| Formula | Space group | Case | Method | Remark | Result |
|---|---|---|---|---|---|
| KNaCu2Mo2N4 | P-42m | - | r2SCAN+rVV10 | doubtful: it includes the strain energy of another functional's geometry | energy of mixing from KCuMoN2 and NaCuMoN2 in the P-4m2 structure 17.18 meV/atom |
| LuNi₂B₂C (lutetium nickel borocarbide) | I4/mmm, tetragonal | (100) face, thickness t = 6.8 Å | PBEsol | doubtful: it includes the strain energy of another functional's geometry | surface energy 2.79 J/m2 |
| HfTaC2 | R-3m | neutral H interstitial, 28-atom cell, from the pure elements | PBE | doubtful: it includes the strain energy of another functional's geometry | formation energy 1.72 eV |
| LiFeN | P6₃mc, hexagonal | (11-20) face, thickness t = 5.9 Å | PET-OMat-S (machine-learned potential) | - | surface energy 1.35 J/m2 |
| HfC (hafnium carbide) | P6₃/mmc, hexagonal | (0001) face, thickness t = 9.3 Å | WC | - | ionization potential 4.04 eV |
| Li₅PCl₂ | P2/m, monoclinic | neutral lithium monovacancy (site 1 of 5), relative to the pure elements, supercell of 32 atoms | MACE-MPA-0 (machine-learned potential) | - | formation energy 1.59 eV |
| In₃Al₂P₃As₂ | R3m, rhombohedral | - | PBE | - | lattice constant a 4.145 Å; lattice constant c 50.92 Å; density 4.217 g/cm³; mean distance to the nearest neighbour 2.505 Å; shortest distance between two atoms 2.374 Å |
| Ga₂NAs | R3m, rhombohedral | (11-20) face, thickness t = 7.2 Å | PBEsol | - | mean distance to the nearest neighbour 2.041 Å; distance between the film's outermost nuclei 6.621 Å; shortest distance between two atoms 1.884 Å |
| NaCrSe₂ | R-3m, rhombohedral | platinum dopant on a chromium site, 25% Pt doping | PBE+U | doubtful: the moment doesn't fit the electron count, so bands are partly filled on this k-mesh | net spin moment of the cell 9.531 μB; largest spin moment on one atom 3.522 μB |
| CoNi₃Si₄ | R3, rhombohedral | germanium dopant on a silicon site (next to 1 Co, 6 Ni and 6 Si), 1 out of 16 | PBE | - | substitution energy 0.76 eV |
| luzonite-type AlGa₃As₄ | - | - | PBEsol | - | energy of mixing from AlAs and GaAs in the F-43m structure 2.610 meV/atom |
| Ca₂NF (calcium nitride fluoride) | R-3m, rhombohedral | (11-20) face, thickness t = 5.3 Å | SevenNet-0 (machine-learned potential) | - | surface energy 1.08 J/m2 |